- the gas-phase dissociative ionization e⁻ + AsH2(OH) → AsH2⁺ + OH + 2 e⁻: ωB97M-V//ωB97X-D3(BJ) (remark: not checked against measurements) thermochemical threshold E_th(0 K) 12.55 eV
- aqueous cleavage of the B-O bond of B(OH)2-OSi(OH)3 (a cluster model of borosilicate glass) by water (helped by H2PO4⁻), 3 additional explicit water molecules, 1 M etchant, associative mechanism: LC-ωPBE-D3(BJ)/SMD//B3LYP-D4 (remark: this method missed its lab check) Gibbs free energy barrier at 25 °C (largest rise from the reactants or any preceding minimum) 26.5 kJ/mol, log10 of the per-bond transition state theory rate in s⁻¹ at 25 °C in 1 M etchant 8.1
- Cs (space group Fm-3m): PBEsol + Boltzmann transport with electron-phonon scattering ρ_ph(295 K) 23.6 μΩ·cm, λ_mfp at 295 K, from ρλ/ρ_e-ph 12.5 nm
- gaseous CH2FO⁺, rearranged, cation of: fluoromethoxy radical: ωB97M-V//ωB97X-D3(BJ) spin multiplicity of the ground state 1
- an isolated pair of neutral Y atoms, lowest electronic state found, spin-unrestricted: scalar-relativistic r2SCAN ⟨S^2⟩ at 2.2 Å separation 0.00, ⟨S^2⟩ at 2.4 Å separation 6.06, ⟨S^2⟩ at 2.6 Å separation 6.02
- clean W(110), reaction Mo(PhEt)2 → C16H19Mo* + H* (by C-H scission; Mo(PhEt)2 = bis(ethylbenzene)molybdenum) at a full inhibitor layer of butanethiol (bound by BuSH → C4H9* + S* + ½ H2; 2.7 per nm²), slab cell with a surface area of 1.48 nm²: r2SCAN+rVV10 (remark: not checked against measurements; a structure isn't fully relaxed; the inhibitors move aside, over an unknown barrier) E(adsorbed products) − E(separated reactants) -0.29 eV
- amorphous InGaZnO4 cooled from the melt at 270 K/ps, Zn atom (bonded to 4 O; 3.24 Å from the defect) at interstitial H (charge -1; as a hydroxyl; nearest metals Zn at 2.5 Å, Ga at 2.6 Å, Zn at 2.6 Å, Ga at 2.8 Å and In at 2.8 Å): r2SCAN (remark: not checked against measurements; a learned potential made the glass; it may ionize in a larger cell; metals trap two of the electrons, and in HSE06 such forms are almost never as stable as charge +1; without the cell's charged background, about 0.2 eV higher per unit of positive charge; with the core hole its sign may differ) initial-state zinc 1s core-electron binding energy minus its mean value in the film without defects -0.25 eV, ΔE_B(Zn 1s, initial state) with respect to the same site in the defect-free cell -0.13 eV
- cubic SiC (3C, F-43m) with 3.7% of the silicon atoms replaced by germanium (1.8×10²¹ cm⁻³), periodic dopants in charge state q = 0, undoped lattice parameters from r2SCAN, w/o SOC: TASK on r2SCAN geometries (remark: not checked against measurements) change in VBM energy due to doping, with the host atom cores as reference 0.019 eV, valence-band-edge spectral weight after doping 98 %, Ge share of the VB edge 1.8 %, CBM shift upon doping, with host-core alignment 0.027 eV, Bloch spectral weight of the CB edge 99 %, Ge contribution to the conduction band minimum 3.0 %
- SiBrCl3 adsorbed on Si-terminated TiSi(210) (axes b < c < a): rev-vdW-DF2 vibrational zero-point energy change accompanying adsorption 0.01 eV, q_ads (Bader) -0.10 e, ΔWF on adsorption, 0.97 nm² per adsorbate -0.35 eV, highest-frequency harmonic mode of the adsorbate 584 cm^-1
- dissociative electron ionisation of an isolated GaFI2 molecule giving neutral GaFI, I⁺ and 2 outgoing electrons: CCSD(T)//ωB97X-D3(BJ) (remark: not checked against measurements) thermochemical threshold E_th(0 K) 13.09 eV
- second intermediate in the aqueous cleavage of the Ga-N bond of Ga(OH)2(H2O)-NHGa(OH)2(H2O) (a cluster model of GaN) by oxalic acid, 3 further explicit waters, etchant at 1 mol/L, a path on which the metal first binds the new group; at this point: with the bond whole and a new group other than water on the metal: ωB97M-V/SMD//B3LYP-D4 bond order (Wiberg) of the Ga–N linkage to the departing fragment 0.56, q_IAO(central Ga) 1.37 e, leaving-nitrogen IAO charge -0.95 e
- SiF3N(CH3)2 adsorbed on Si/Ti-terminated C54-TiSi2(131) (axes a < b < c): rev-vdW-DF2 (remark: this method missed its lab check) adsorption energy ΔE_ads (exothermic negative) -1.09 eV, E_form relative to CH4, NH3, SiH4, HF and H2 gases -3.66 eV
- LuNi2Si2 (space group I4/mmm): HSE06 (remark: not checked against measurements) S_F, summed over both spins 31.6 Å⁻², mean Fermi velocity v_F 7.08 ×10⁵ m/s, Fermi-level DOS per atom 0.468 states/(eV atom)
- amorphous Ti80Si20, melt-quenched: PBEsol (remark: a learned potential made the glass) typical nearest Si–Si distance 3.55 Å, typical interatomic distance from silicon to the closest titanium 2.53 Å, typical nearest Ti–Ti distance 2.65 Å
- GaAs (F-43m) with Te on 6.25% of the As sites (1.4×10²¹ cm⁻³), periodic array of neutral dopants, at the undoped r2SCAN lattice, no spin-orbit coupling: r2SCAN (remark: the same calculation in HSE06 missed its lab check; the sampled k-points may miss some valleys) blue shift of the absorption edge of the undoped host at the same electron concentration in jellium 0.943 eV, electron effective mass from the plasma frequency (undoped host in jellium, same n) 0.233 m₀, unscreened ω_p of the jellium-compensated pristine host at equal electron concentration 2.85 eV
- beta-Ga2O3 (space group C2/m), interstitial N, charge +1, spin 1, about Cs symmetry, nucleus: Ga with 5 O at 1.91 to 2.09 Å and 1 N at 2.04 Å, 2.04 Å from the atom with the most spin, mean of 2 alike: HSE06 (remark: the isotropic part lacks core polarization) smallest-magnitude principal value of the ⁶⁹Ga hyperfine tensor 60.0 MHz, intermediate-magnitude principal value of the ⁶⁹Ga hyperfine tensor 60.8 MHz, principal value of A(⁶⁹Ga) with the greatest magnitude 90.2 MHz